First-principles data

crystal  space group  theory  cell volume per atom [Å3/atom]
rhombohedral PbS2Sn  #166  DFT (r2SCAN)  25.6